First-principles data

Formula & Symmetry & Functional & Volume [Å³ per atom] \\
\hline
KFeBP2O8(OH) & P21/c, no. 14 & r2SCAN+U & 12 \\
SrMgTiPt2 & I-4m2 & r²SCAN & 21 \\
strontium rhodium boride SrRh4B4 & P42/n, no. 86 & r²SCAN & 13 \\
Tc-Ir compound TcIr & P-6m2, no. 187 & r²SCAN & 14 \\
C25H35NO4 & P1 & r2SCAN+rVV10 & 8 \\
CaGe7N10 & Pc, no. 7 & r²SCAN & 14 \\
Mg-Rh-Cu compound Mg12RhCu6 & Im-3, no. 204 & r²SCAN & 17 \\
silver chromium sulfide Ag3CrS4 & Pmn21, no. 31 & r²SCAN & 22 \\
yttrium rhodium germanide Y2Rh2Ge & C2/c, no. 15 & r²SCAN & 20 \\
Sc-Fe-Zn compound ScFeZn11 & C2/m, no. 12 & r²SCAN & 15 \\
potassium thallium barium iodide KTlBa2I6 & R3, no. 146 & r2SCAN+rVV10 & 51 \\
Y-Mg-In compound Y8Mg2In & C2/m, no. 12 & r²SCAN & 30 \\